Calculated properties

Ti(OiPr)4 adsorbed on TiN(111), with a full layer of O in the places of the next N, not dissociated, surface concentration 0.68E14 cm-2 by r²SCAN+rVV10 (remark: an idealized termination; a bond of the surface opens) => shortest O_ads–Ti_surf bond distance 2.13 Å, largest adsorption-induced change in Ti-O bond length 0.072 Å, largest adsorption-induced change in C-O bond length 0.049 Å, largest adsorption-induced change in C-H bond length -0.013 Å